Simulation summary

second transition state in the aqueous cleavage of the Ti-N bond of Ti(NH2)3-NHTi(NH2)3 (a cluster model of a nitrogen-rich nitride of Ti) by H3PO4, 3 further explicit waters, etchant at 1 mol/L, a path on which the metal first binds the new group; at this point: Ti-O forms and Ti-N breaks; ωB97M-V/SMD//B3LYP-D4; Wiberg bond order between the central Ti and the leaving N 0.04; IAO charge on the central Ti atom 1.37 e; IAO charge on the leaving N -0.94 e